According to DFT (PBEsol), the (100) face of PtFr2H2 [I4/mmm] (slab thickness = 4.4 Å) has an EA of 1.3 eV.